DFT results

DFT (LDA) run on Hf₃S₄Se₂ [No. 164], +1.5% biaxial strain parallel to (0001) finished: energy difference ΔE with respect to the unstrained lattice = 4.293 meV atom⁻¹, average in-plane stress (tensile positive) = 2.419 GPa
PET-OMat-S (machine-learned potential) run on CoNi₄Si₁₀ [No. 71], -1.2% biaxial strain parallel to (001) finished: energy difference ΔE with respect to the unstrained lattice = 2.435 meV atom⁻¹, average in-plane stress (tensile positive) = -2.574 GPa
SevenNet-l3i5 (machine-learned potential) run on In₅Sn [No. 155], -2% biaxial strain parallel to (0001) (remark: doubtful: it relaxed to a cell whose proportions differ from the given one's by over 8%) finished: energy difference ΔE with respect to the unstrained lattice = 3.357 meV atom⁻¹, average in-plane stress (tensile positive) = -1.127 GPa
PET-OMat-S (machine-learned potential) run on monoclinic NiWO₄, [001] axis strained uniaxially by +0.75% finished: energy difference ΔE with respect to the unstrained lattice = 0.467 meV atom⁻¹, σ (uniaxial, tension positive) = 1.747 GPa
PET-OMat-S (machine-learned potential) run on MnFe2Ni3 [Pmma], -0.75% uniaxial strain along [001] finished: energy difference ΔE with respect to the unstrained lattice = 0.169 meV atom⁻¹, σ (uniaxial, tension positive) = -0.654 GPa
DFT-PBEsol run on ordered Hg₀.₈Zn₀.₂Se [No. 160], [0001] axis strained uniaxially by -1% finished: energy difference ΔE with respect to the unstrained lattice = 0.572 meV atom⁻¹, σ (uniaxial, tension positive) = -0.639 GPa
PET-OMat-S (machine-learned potential) run on ordered SrS₀.₂₅Se₀.₇₅ [No. 166], uniaxial ε_[112̄0] = +1%, ε⊥ = 0 finished: energy difference ΔE with respect to the unstrained lattice = 0.733 meV atom⁻¹, σ (uniaxial, tension positive) = 0.752 GPa
Stillinger-Weber (force field) run on Zn2SSe [P3m1], +1% biaxial strain in the (0001) plane finished: energy difference ΔE with respect to the unstrained lattice = 1.746 meV atom⁻¹, average in-plane stress (tensile positive) = 1.306 GPa
MACE-MPA-0+D3(BJ) (machine-learned potential) run on GdYBr₆, 2D form, +0.5% in-plane biaxial strain finished: energy difference ΔE with respect to the unstrained lattice = 0.148 meV atom⁻¹, avg. in-plane σ2D (tension > 0) = 0.085 N/m
TPSS run on ScSbSe2Te, sheet, +0.5% biaxial strain in its plane finished: energy difference ΔE with respect to the unstrained lattice = 0.236 meV atom⁻¹, avg. in-plane σ2D (tension > 0) = 0.428 N/m
GFN1-xTB (tight binding) run on ordered Sn₀.₃₇₅Ge₀.₆₂₅ [No. 156], uniaxial ε_[11̄00] = +2%, ε⊥ = 0 finished: energy difference ΔE with respect to the unstrained lattice = 3.142 meV atom⁻¹, σ (uniaxial, tension positive) = 1.834 GPa
PET-MAD-S 1.6+D3(BJ) (machine-learned potential) run on rutile MgF₂, -0.5% biaxial strain parallel to (001) finished: energy difference ΔE with respect to the unstrained lattice = 0.336 meV atom⁻¹, average in-plane stress (tensile positive) = -1.030 GPa
DFT-PBE run on Mg2CdZn5O8 [R3m], +0.75% biaxial strain in the (0001) plane finished: energy difference ΔE with respect to the unstrained lattice = 0.594 meV atom⁻¹, average in-plane stress (tensile positive) = 1.554 GPa
CHGNet 0.3.0 (machine-learned potential) run on Zr2CN [P4/mmm], +1.2% shear strain between [110] and [001] finished: energy difference ΔE with respect to the unstrained lattice = 0.357 meV atom⁻¹, tangential stress = 0.762 GPa
GFN1-xTB (tight binding) run on In₂Ga₂AlP₅ [No. 8], +1% biaxial strain parallel to (010) finished: energy difference ΔE with respect to the unstrained lattice = 1.944 meV atom⁻¹, average in-plane stress (tensile positive) = 1.317 GPa
PBE+D3(BJ) run on ordered WS₁.₅Te₀.₅ [No. 26], uniaxial ε_[100] = -3.6%, ε⊥ = 0 finished: energy difference ΔE with respect to the unstrained lattice = 18.95 meV atom⁻¹, σ (uniaxial, tension positive) = -9.094 GPa
MACE-MPA-0 (machine-learned potential) run on ordered Ge₀.₉₃₇₅Si₀.₀₆₂₅ [No. 6], uniaxial ε_[010] = -4.5%, ε⊥ = 0 finished: energy difference ΔE with respect to the unstrained lattice = 21.79 meV atom⁻¹, σ (uniaxial, tension positive) = -6.876 GPa
rigid-ion Morse (force field) run on ordered Mg₀.₅Zn₀.₅O [No. 65], +1.6% biaxial strain parallel to (001) finished: energy difference ΔE with respect to the unstrained lattice = 2.038 meV atom⁻¹, average in-plane stress (tensile positive) = 1.728 GPa
SevenNet-l3i5 (machine-learned potential) run on LiBiO₃ [No. 167], (0001)-plane biaxial strain: -3%, cell clamped out of plane finished: energy difference ΔE with respect to the unstrained lattice = 18.26 meV atom⁻¹, average in-plane stress (tensile positive) = -8.350 GPa
PET-OMat-S (machine-learned potential) run on Pd3Zn3SnGe [Pm], +3.6% biaxial strain in the (001) plane, other dimensions held finished: energy difference ΔE with respect to the unstrained lattice = 25.01 meV atom⁻¹, average in-plane stress (tensile positive) = 6.247 GPa
PET-OMat-S (machine-learned potential) run on FeAsS [No. 14], -4.5% biaxial strain parallel to (100) finished: energy difference ΔE with respect to the unstrained lattice = 80.30 meV atom⁻¹, average in-plane stress (tensile positive) = -21.42 GPa
DFT (LDA) run on brookite TiO₂ [No. 61], +1.2% biaxial strain parallel to (001) finished: energy difference ΔE with respect to the unstrained lattice = 3.001 meV atom⁻¹, average in-plane stress (tensile positive) = 3.846 GPa
MACE-MPA-0 (machine-learned potential) run on In2GaAlSb4 [P-4m2], +3% uniaxial strain along [001], other dimensions held finished: energy difference ΔE with respect to the unstrained lattice = 5.651 meV atom⁻¹, σ (uniaxial, tension positive) = 1.816 GPa
PET-OMat-S (machine-learned potential) run on CrPd₃Co₂O₆ [No. 12], (001)-plane biaxial strain: +1.5%, cell clamped out of plane finished: energy difference ΔE with respect to the unstrained lattice = 5.260 meV atom⁻¹, average in-plane stress (tensile positive) = 4.939 GPa
GFN1-xTB (tight binding) run on corundum-type Ga₂O₃, (0001)-plane biaxial strain: +3%, cell clamped out of plane finished: energy difference ΔE with respect to the unstrained lattice = 19.50 meV atom⁻¹, average in-plane stress (tensile positive) = 9.323 GPa
DFT-PBE run on Ba₂ZnSb₂ [No. 72], -0.5% biaxial strain parallel to (001) finished: energy difference ΔE with respect to the unstrained lattice = 0.485 meV atom⁻¹, average in-plane stress (tensile positive) = -0.437 GPa
PET-MAD-S 1.6 (machine-learned potential) run on high-temperature clinoenstatite (MgSiO₃), -3% biaxial strain parallel to (001) finished: energy difference ΔE with respect to the unstrained lattice = 11.69 meV atom⁻¹, average in-plane stress (tensile positive) = -5.889 GPa
DFT-PBEsol run on ordered Ge₀.₆Si₀.₄ [No. 160], +1.5% biaxial strain parallel to (100) finished: energy difference ΔE with respect to the unstrained lattice = 5.386 meV atom⁻¹, average in-plane stress (tensile positive) = 2.612 GPa
MACE-MPA-0 (machine-learned potential) run on KAuO2 [Cmcm], +2% uniaxial strain along [001] finished: energy difference ΔE with respect to the unstrained lattice = 3.448 meV atom⁻¹, σ (uniaxial, tension positive) = 2.675 GPa
PET-OMAD-S (machine-learned potential) run on ordered CoGe₀.₂₅Si₀.₇₅ [No. 146], -2.25% biaxial strain parallel to (0001) finished: energy difference ΔE with respect to the unstrained lattice = 14.02 meV atom⁻¹, average in-plane stress (tensile positive) = -9.566 GPa
PBE+D3(BJ) run on LiGaCl4 [C2/m], -3% uniaxial strain along [010] finished: energy difference ΔE with respect to the unstrained lattice = 4.216 meV atom⁻¹, σ (uniaxial, tension positive) = -2.127 GPa
PET-OMat-S (machine-learned potential) run on Ag₃Cu₃Sn₂ [No. 38], -0.8% biaxial strain parallel to (001) finished: energy difference ΔE with respect to the unstrained lattice = 0.565 meV atom⁻¹, average in-plane stress (tensile positive) = -0.638 GPa